DFT results

With r2SCAN, we obtain for the hcp Ru (21$\bar{3}$1) twin grain boundary with W solute atoms (solute coverage 1.07 atoms/nm²) (remark: this method missed its lab check) a segregation energy from its most stable site in bulk Ru (negative if bound) (most stable site) of -0.24 eV.